At the PBE0-D3(BJ) level, the gas-phase reaction ZrCl3I → ZrCl3 + I shows an interatomic distance from zirconium to the iodine atom of the leaving ligand in the reactant of 2.686 angstrom, a total Wiberg-Mayer bond order to the dissociating ligand of 1.15, a relaxed stretching force constant of the bond being broken of 173 N/m, an atoms-in-molecules (AIM) charge on the leaving ligand in the reactant of -0.50 e and a De (frozen fragment geometries) of 383 kJ mol⁻¹.